According to r2SCAN meta-GGA, a Sb-for-Zn substitution in indium gallium zinc oxide in R3m (ordered host, defect in charge state +3) has an off-center displacement of Sb of 0.09 Å.
At the r2SCAN meta-GGA level, Sb on Ga's site in α-Ga2O3 in R-3c (charge +2) shows an off-center displacement of Sb of 0.09 Å.
At the r2SCAN meta-GGA level, a Sb-for-Ga substitution in gallium arsenide (charge-neutral) (remark: rough, as its electronic state depends on the k-points) shows an off-center displacement of Sb of 0.13 Å.